DFT results

Q: What does rSCAN give for TiSi₂C₂Sn (P3m1) (under 8 GPa)?
A: The magnetic moment per atom is 0.1 Bohr magnetons per atom.

Task: estimate the LDA result for GeSi₂C₂ (R3m) (under 1.5 GPa).
Answer: volume 12 Å³ per atom

Task: estimate the PBE result for Cd₃STe₂ (Cm) ((001) biaxial strain, ε = -1.2%).
Answer: volume 32 Å³ per atom

Q: What does SevenNet-l3i5 (machine-learned potential) give for VBiSi₂S₂ (P4mm)?
A: The frequency of the lowest Γ-point optical mode (negative values denote imaginary frequencies) is -71.64 1/cm.

Q: What does rVV10 give for Pb4S2SeTe (P2/m)?
A: The calculated minimum vertical band gap is 0.277 eV.

Q: What does LDA give for SnCu₂Ag (F4̄3m)?
A: The E_f is 0.2 eV/atom.

Q: What does PBE give for ordered InAs₀.₇₅P₀.₂₅ (P4̄3m) ((001) biaxial strain, ε = +0.8%)?
A: The total energy per atom referenced to zero strain is 0.661 meV atom⁻¹ and the mean in-plane stress (negative in compression) is 0.505 GPa.

Task: estimate the PBE+D3(BJ) result for AlCuAsBr (I2₁2₁2₁) (ε_biax = +1.6% in the (001) plane, all other strains zero).
Answer: calculated minimum vertical band gap 1.080 eV

Task: estimate the PBEsol result for Al₂FeLa₃O₉ (P4/mmm) ((001) biaxial strain, ε = -3.6%).
Answer: strain along the (001) plane normal 2.804 %

Task: estimate the PBEsol result for CoBiS₃ (P4mm) (uniaxial strain ∥ [001]: -1%).
Answer: cell parameter a 4.080 Å, theoretical density 6.240 g/cm3, mean nearest-neighbour distance 2.296 Å, minimum first-shell distance around Bi 2.805 Å, largest Bi–ligand distance in the first coordination shell 3.042 Å and mean transverse strain ε_trans 0.485 %

Q: What does r²SCAN+rVV10 give for Ru₂PbSrO₆ (Pmma) (ordered, space group Pmma, 33% unlike pairs)?
A: The density of states within about 0.4 eV of the Fermi energy is 0.319 states/eV per atom, the spin polarization near EF is -75.49 % and the highest spin magnetic moment among all atomic sites is 1.125 μ_B.

Task: estimate the BLYP result for HfZr3O8 (Immm).
Answer: mh* (harmonic average over directions) 2.056 mₑ